Formula	Space group	System	Functional	Remark	Result
YSc$_{2}$InN$_{4}$	C2/m, #12	Zr-for-Y substitution (Zr$_{Y}$), 1 of 4 replaced	r2SCAN	-	calculated max. energy gap near E$_{F}$ 1.119 eV; calculated occupied-unoccupied gap 0.000 eV
Cd$_{7}$Se$_{5}$Te$_{2}$	I$\bar{4}$m2, #119	neutral Cd-on-Te antisite defect (Cd$_{Te}$), 28-atom host supercell, chemical potentials taken from the elemental phases	r2SCAN+rVV10	doubtful: it includes the strain energy of another functional's geometry	formation enthalpy 3.34 eV
MgP$_{4}$	P2$_{1}$/c, #14	-	r2SCAN+rVV10	-	strong-absorption edge at α = 10 × 10⁴ cm⁻¹ 2.498 eV; reflectivity R(λ = 589 nm) 31.76 %; n at 589 nm 3.558; k at 589 nm 0.280; n at 193 nm 2.220; k at 193 nm 2.722
BaMgSi	Pnma, #62	-	mBEEF	-	E$_{f}$ -0.40 eV atom⁻¹
W3Cr	Fm-3m	(110) surface, 4.4 Å film	r2SCAN	-	work function φ 4.63 eV
KErTe$_{2}$	R$\bar{3}$m, #166	-	r2SCAN	-	Fermi velocity averaged over the Fermi surface 0.755 10⁵ m/s; spin polarisation near the Fermi level -83.40 %; largest single-site spin moment (m$_{max}$) 2.687 μB
LaAg$_{4}$Zn$_{8}$	C2/m, #12	neutral interstitial Zn (Zn$_{i}$), 26-atom host supercell, chemical potentials taken from the elemental phases	HSE06	doubtful: it includes the strain energy of another functional's geometry	formation enthalpy -0.30 eV
CrZn$_{4}$Ir$_{4}$	Cm, #8	-	optB86b-vdW	doubtful: it includes the strain energy of another functional's geometry	mixing energy relative to CrIr$_{8}$ and CrZn$_{8}$ in the I4/mmm structure -66.29 meV per atom
MoW$_{2}$Al$_{3}$O$_{12}$	C2/m, #12	-	r2SCAN	-	mean separation ⟨d⟩ between tungsten and its 6 closest neighbors 1.952 Å; mean separation ⟨d⟩ between molybdenum and its 6 closest neighbors 2.026 Å
Ni$_{6}$Cu$_{5}$Al(001) surface	Immm, #71	t$_{film}$ = 16.0 Å	HSE06	-	calculated bandgap energy 0.00 eV
Zr$_{6}$Ru$_{5}$Pd	C2/m, #12	-	optB86b-vdW	-	DOS within ~0.4 eV of E$_{F}$ 0.584 states/eV per atom
TiMo$_{3}$Te$_{8}$	Pmm2, #25	-	MS-B86bl	-	DOS within ~0.4 eV of E$_{F}$ 0.449 states/eV per atom